DFT results

When BiFeF6 (R-3) is calculated with r2SCAN+U, the elastic constant (C15) is -10.5 GPa.